Calculated properties

10-cation-layer free-standing (11-20) slab of hexagonal wurtzite ZnO (P63mc), each surface carrying 1 added H2O per 29 Å² by r2SCAN+rVV10 (remark: not checked against measurements) → polar displacement in the film's middle as a share of the bulk's (along the bulk's direction) 100 %, polar displacement of the cations relative to the anions in the film's middle (in-plane magnitude) 0.623 Å, polar displacement of the cations relative to the anions in the film's middle (out-of-plane magnitude) 0.000 Å
transition state of the gas-phase reaction MoOCl4 + Si(NH2)(OSiH3)3 → Mo(NHSi(OSiH3)3)(OH)Cl4, singlet path; second reactant: a molecular model of an amino group on oxide; surface modeled: silicon oxynitride by ωB97X-V → magnitude of the imaginary frequency 1039 cm-1, total Hirshfeld charge on the first reactant's atoms 0.07 e
tetragonal NiCaGeH (P4/nmm), r²SCAN geometry by DFT (PBEsol) → product ρλ of resistivity and mean free path (constant mean free path, along a) 10.6 ×10⁻¹⁶ Ω m², product ρλ of resistivity and mean free path (constant mean free path, along c) 120 ×10⁻¹⁶ Ω m², product ρλ of resistivity and mean free path (constant mean free path, from the conductivity's mean over directions) 15.2 ×10⁻¹⁶ Ω m²
bare Mo(110) surface, Cu atom (in C10H14CuO4; bonded to O and C, and to 3 Mo of the surface) of the adsorbed product of the step Cu(acac)2 → Cu(acac)* + acac*, at a coverage of 0.89/nm² by r2SCAN on r2SCAN+rVV10 geometries (remark: the product may have lower forms) → Bader charge of Cu (ground state) 0.31 e, Bader charge of Cu (with the core hole, counting its charge) 0.74 e, adsorbate's gain of Bader electrons with the core hole (which overstates the charge transfer) 0.71